Simulation summary

EuHPO₄ (P2₁/c, no. 14) by DFT-HSE06 => calculated electronic band gap 2.98 eV